Simulation summary

wurtzite AlN with 4.17% Sr and 4.17% Si on the cation sublattice, zero stress, one Al44Sr2Si2N48 special quasirandom structure (SQS), single-domain / PBEsol (remark: the same calculation in r2SCAN+rVV10 missed its lab check) / d33 piezoelectric coefficient: 6.3 pm/V / d31 piezoelectric coefficient: -2.6 pm/V / d15 piezoelectric coefficient: -3.9 pm/V / piezoelectric strain coefficient d33,f of a laterally clamped film, along c: 4.67 pm/V
wurtzite Al0.83Sc0.17N with La on 4.17% of the cation sites, stress-free, one quasi-random Al38Sc8La2N48 cell, single domain / PBEsol (remark: the same calculation in r2SCAN+rVV10 missed its lab check) / d33 piezoelectric coefficient: 12.0 pm/V / d31 piezoelectric coefficient: -4.8 pm/V / d15 piezoelectric coefficient: -4.6 pm/V / piezoelectric strain coefficient d33,f of a laterally clamped film, along c: 7.48 pm/V
polar Pca2₁ ZrO2 containing Mn on 3.12% of cation sites together with compensating O-site vacancies on 1.56% of O sites, cell and ions relaxed to zero stress, single Zr31MnO63 SQS cell, single-domain state, 1 along the long axis, 3 along P measured from the fluorite phase / PBEsol (remark: not checked against measurements) / d33 piezoelectric coefficient: -2.1 pm/V / d31 piezoelectric coefficient: -2.2 pm/V / d32 piezoelectric coefficient: -3.3 pm/V / d15 piezoelectric coefficient: -3.0 pm/V / d24 piezoelectric coefficient: 9.9 pm/V / piezoelectric strain coefficient d33,f of a laterally clamped film, along c: -3.95 pm/V
polar orthorhombic ZrO2 (space group Pca2_1) with 3.12% of the cations replaced by Sc and 1.56% of the anions replaced by Cl, cell and ions relaxed to zero stress, single Zr31ScO63Cl SQS cell, single-domain state, 1 along the long axis, 3 along P measured from the fluorite phase / HSE06 (remark: not checked against measurements) / d33 piezoelectric coefficient: -2.1 pm/V / d31 piezoelectric coefficient: -5.3 pm/V / d32 piezoelectric coefficient: -2.6 pm/V / d15 piezoelectric coefficient: -5.1 pm/V / d24 piezoelectric coefficient: 7.1 pm/V / piezoelectric strain coefficient d33,f of a laterally clamped film, along c: -4.19 pm/V
defective WZ Al0.67Sc0.33N ([V_cation] = 2.08% of cation sites, [V_N] = 2.08% of N sites, mutually compensating), zero stress, one Al31Sc16N47 special quasirandom structure (SQS), single-domain / PBEsol / d33 piezoelectric coefficient: 39.2 pm/V / d31 piezoelectric coefficient: -13.2 pm/V / d15 piezoelectric coefficient: -2.3 pm/V / piezoelectric strain coefficient d33,f of a laterally clamped film, along c: 18.36 pm/V
wurtzite GaN with Yb on 16.7% of the cation sites, stress-free, one quasi-random Ga40Yb8N48 cell, single domain / r2SCAN+rVV10 (remark: this method missed its lab check) / d33 piezoelectric coefficient: 7.0 pm/V / d31 piezoelectric coefficient: -3.1 pm/V / d15 piezoelectric coefficient: -4.0 pm/V / piezoelectric strain coefficient d33,f of a laterally clamped film, along c: 4.51 pm/V
wurtzite ZnO with Na on 4.17% of the cation sites and B on 4.17% of the cation sites, stress-free, one quasi-random Zn44Na2B2O48 cell, single domain / r²SCAN (remark: the same calculation in r2SCAN+rVV10 missed its lab check) / d33 piezoelectric coefficient: 10.8 pm/V / d31 piezoelectric coefficient: -5.4 pm/V / d15 piezoelectric coefficient: -12.3 pm/V / piezoelectric strain coefficient d33,f of a laterally clamped film, along c: 5.44 pm/V
polar orthorhombic (Pca21) Hf0.5Zr0.5O2 with La on 3.12% of the cation sites, Sc on 3.12% of the cation sites and compensating vacancies on 1.56% of the O sites, stress-free, one quasi-random Hf15Zr15LaScO63 cell, single domain, axis 1 the long one and 3 along the polarization as counted from fluorite / PBEsol (remark: not checked against measurements) / d33 piezoelectric coefficient: -2.4 pm/V / d31 piezoelectric coefficient: -1.9 pm/V / d32 piezoelectric coefficient: -3.1 pm/V / d15 piezoelectric coefficient: -2.8 pm/V / d24 piezoelectric coefficient: 8.0 pm/V / piezoelectric strain coefficient d33,f of a laterally clamped film, along c: -3.98 pm/V
polar orthorhombic ZrO2 (space group Pca2_1) with 12.5% of the cations replaced by Gd and 6.25% of the anions replaced by F, cell and ions relaxed to zero stress, single Zr28Gd4O60F4 SQS cell, single-domain state, 1 along the long axis, 3 along P measured from the fluorite phase / LDA (remark: not checked against measurements) / d33 piezoelectric coefficient: -3.2 pm/V / d31 piezoelectric coefficient: -0.3 pm/V / d32 piezoelectric coefficient: -2.2 pm/V / d15 piezoelectric coefficient: -1.1 pm/V / d24 piezoelectric coefficient: 9.2 pm/V / piezoelectric strain coefficient d33,f of a laterally clamped film, along c: -4.19 pm/V
polar Pca2₁ Hf0.5Zr0.5O2 containing Co on 3.12% of cation sites together with compensating O-site vacancies on 1.56% of O sites, cell and ions relaxed to zero stress, single Zr16Hf15CoO63 SQS cell, single-domain state, 1 along the long axis, 3 along P measured from the fluorite phase / r²SCAN (remark: not checked against measurements) / d33 piezoelectric coefficient: -1.4 pm/V / d31 piezoelectric coefficient: -3.6 pm/V / d32 piezoelectric coefficient: -2.6 pm/V / d15 piezoelectric coefficient: -3.6 pm/V / d24 piezoelectric coefficient: 7.8 pm/V / piezoelectric strain coefficient d33,f of a laterally clamped film, along c: -3.23 pm/V
cerium-doped HfO2 in the polar Pca2_1 phase, Ce on 9.38% of cation sites, cell and ions relaxed to zero stress, single Hf29Ce3O64 SQS cell, single-domain state, 1 along the long axis, 3 along P measured from the fluorite phase / HSE06 (remark: not checked against measurements) / d33 piezoelectric coefficient: -2.0 pm/V / d31 piezoelectric coefficient: -4.0 pm/V / d32 piezoelectric coefficient: -1.3 pm/V / d15 piezoelectric coefficient: -3.5 pm/V / d24 piezoelectric coefficient: 5.9 pm/V / piezoelectric strain coefficient d33,f of a laterally clamped film, along c: -3.51 pm/V
tellurium-doped Hf0.5Zr0.5O2 in the polar Pca2_1 phase, Te on 12.5% of cation sites, cell and ions relaxed to zero stress, single Hf14Zr14Te4O64 SQS cell, single-domain state, 1 along the long axis, 3 along P measured from the fluorite phase / LDA (remark: not checked against measurements; functionals disagree widely) / d33 piezoelectric coefficient: -1.4 pm/V / piezoelectric strain coefficient d33,f of a laterally clamped film, along c: -2.90 pm/V
B-substituted wurtzite AlN (20.8% cation-site substitution), zero stress, one Al38B10N48 special quasirandom structure (SQS), single-domain / r2SCAN+rVV10 (remark: this method missed its lab check) / d33 piezoelectric coefficient: 3.1 pm/V / d31 piezoelectric coefficient: -1.3 pm/V / d15 piezoelectric coefficient: -0.9 pm/V / piezoelectric strain coefficient d33,f of a laterally clamped film, along c: 2.37 pm/V
polar Pca2₁ Hf0.5Zr0.5O2 containing Fe on 18.8% of cation sites together with compensating O-site vacancies on 4.69% of O sites, cell and ions relaxed to zero stress, single Hf13Zr13Fe6O61 SQS cell, single-domain state, 1 along the long axis, 3 along P measured from the fluorite phase / r²SCAN (remark: not checked against measurements; an electronic state is unsure) / d33 piezoelectric coefficient: -2.4 pm/V / d31 piezoelectric coefficient: -3.2 pm/V / d32 piezoelectric coefficient: -1.6 pm/V / d15 piezoelectric coefficient: -3.3 pm/V / d24 piezoelectric coefficient: 9.5 pm/V / piezoelectric strain coefficient d33,f of a laterally clamped film, along c: -3.88 pm/V
polar Pca2₁ ZrO2 containing Pb on 6.25% of cation sites together with compensating O-site vacancies on 3.12% of O sites, cell and ions relaxed to zero stress, single Zr30Pb2O62 SQS cell, single-domain state, 1 along the long axis, 3 along P measured from the fluorite phase / LDA (remark: not checked against measurements) / d33 piezoelectric coefficient: -3.3 pm/V / d31 piezoelectric coefficient: -0.8 pm/V / d32 piezoelectric coefficient: -4.5 pm/V / d15 piezoelectric coefficient: -1.7 pm/V / d24 piezoelectric coefficient: 8.7 pm/V / piezoelectric strain coefficient d33,f of a laterally clamped film, along c: -5.08 pm/V
wurtzite AlN with Ca on 25% of the cation sites and Hf on 25% of the cation sites, stress-free, one quasi-random Al24Ca12Hf12N48 cell, single domain / LDA (remark: the same calculation in r2SCAN+rVV10 missed its lab check) / d33 piezoelectric coefficient: 55.0 pm/V / d31 piezoelectric coefficient: -18.6 pm/V / d15 piezoelectric coefficient: -3.9 pm/V / piezoelectric strain coefficient d33,f of a laterally clamped film, along c: 22.79 pm/V